Within HSE06, the AuCu₃ (100) surface [I4/mmm] (7.4 Å slab) (remark: doubtful) is found to have a vacuum work function of 4.4 eV.
Within PBEsol, Mg2PtPd3 [Cmmm] is found to have a Debye temperature from elastic constants of 308.6 K.
CdFO₂Sb [P2₁/m] was studied in HSE06+D3, where its unit cell dimension a equals 5.392 Å, its cell length b equals 3.931 Å, its c lattice constant equals 7.456 Å, its mass density equals 6.052 g cm⁻³, its avg. NN distance rNN equals 2.058 Å and its cell angle beta (conventional cell) equals 98.00 °.
LiO₂Ru [Pnnm] was studied in PBEsol+DMFT, where its largest lasting magnetic moment of any d shell in the paramagnetic regime equals 0.263 Bohr magnetons, its largest instantaneous d-electron local moment equals 1.366 Bohr magnetons and its effective mass enhancement equals 1.342.
the BaIn (010) surface [Cmcm] (6.2 Å slab) was studied in r2SCAN, where its surface energy per unit area equals 0.4 J/m².
A freestanding sheet of BiCuSeTe was studied in HSE12, where its CBM depth below vacuum equals 4.4 eV.
Within PBEsol, Ta substituting for Ge in Sc5Ge3 [P63/mcm] (1 in 12) is found to have a density of states within about 0.4 eV of the Fermi energy of 0.742 states/eV per atom.
AsCdPSi [I2₁2₁2₁] was studied in vdW-DF-cx (remark: doubtful: it includes the strain energy of another functional's geometry), where its mixing energy relative to CdSiP₂ and CdSiAs₂ in the I4̄2d structure equals 6.870 meV/atom.
A substitutional Te impurity at the Sb site in Al₆As₅Sb [R3] (1/4 substitution) was studied in r2SCAN, where its unit cell dimension a equals 7.064 Å, its c lattice constant equals 19.93 Å, its mean distance between the dopant and its 4 nearest neighbours equals 2.707 Å and its volumetric strain based on volume per atom equals 0.132 %.
Within r2SCAN, the NiPt₂ (001) surface [I4₁/amd] (17.1 Å slab) is found to have a magnetic moment per atom of 0.6 Bohr magnetons per atom.
Within DD-PBE0, H substituting for O (site 2 of 5) in Li4MoO5 [P-1] (1 in 20) (remark: doubtful) is found to have a calculated largest Eg near the Fermi energy of 2.811 eV.
A neutral S vacancy (site 5 of 8) in ordered Mg₀.₁₂₅Cd₀.₅Zn₀.₃₇₅S [Cm] (32-atom host supercell) was studied in HSE06, where its mean radial shift ⟨Δr⟩ of the defect's first neighbours (negative if inward) equals -0.238 Å and its max. displacement of host atoms equals 0.656 Å.
the Mo₄V (001) surface [C2/m] (8.0 Å slab) was studied in WC, where its density of states within about 0.2 eV of the Fermi energy equals 0.843 states/eV per atom.
Within LDA, a freestanding sheet of CrInS₃ [Cmc2₁] (1-layer) is found to have a CBM depth below vacuum of 5.2 eV.
Within PET-OMat-S (machine-learned potential), the ordered Rb₀.₅Li₀.₅Br (001) surface [P4/nmm] (9.6 Å slab) is found to have a surface energy per unit area of 0.1 J/m².
the O₆ScSr₂Zr (010) surface [P2₁/c] (8.7 Å slab) was studied in PBEsol, where its density of states within about 0.2 eV of the Fermi energy equals 1.027 states/eV per atom.
The (010) surface of Hf2N2O [P21/m] (5.1 Å film) was studied in LDA, where its CBM depth below vacuum equals 3.1 eV.
MnTaTi₄ [C2/m] was studied in PET-OMat-S (machine-learned potential), where its bulk modulus K equals 140 GPa.
Within HSE12s, the InPS₂Se₂ (100) surface [C2] (14.7 Å slab) is found to have a CBM depth below vacuum of 4.1 eV.
Within LDA, a neutral Zr vacancy (site 1 of 2) in HfZr3N4 [P-6m2] (32-atom cell, from the pure elements) (remark: doubtful: it includes the strain energy of another functional's geometry) is found to have an E_f of 5.2 eV.
Neutral antisite Zn on the Ga sublattice in Ga₂Hf₆Zn [P6̄2m] (27-atom cell, μi = μi(pure element)) was studied in PBEsol, where its E_f equals 0.9 eV.
Within PBEsol, a substitutional Cd impurity at the Ga site in Ga₂O₇Ti₂ [P2₁/c] (1/8 substitution) (remark: doubtful: the moment doesn't fit the electron count, so bands are partly filled on this k-mesh) is found to have a net magnetic moment of the simulation cell (spin only) of 0.779 Bohr magnetons and a highest spin magnetic moment among all atomic sites of 0.206 Bohr magnetons.
Within HSE06, the FePtTa₄ (101) surface [P4/mcc] (7.9 Å slab) is found to have a density of states within about 0.2 eV of the Fermi energy of 0.602 states/eV per atom.
Ba₄Ca₂FeRuSe₁₂ [C2/m] was studied in PBEsol, where its volume per atom equals 27 Å³/atom.